Calculated properties

RPBE run on Co3NiC2 in No. 6, biaxially strained by -1.2% in the (001) plane finished: density of electronic states g(E) within roughly 0.2 eV on either side of the Fermi level = 0.692 states/eV per atom, energy relative to the unstrained structure = 2.647 meV atom⁻¹, mean in-plane stress σ∥ (positive = tensile) = -3.688 GPa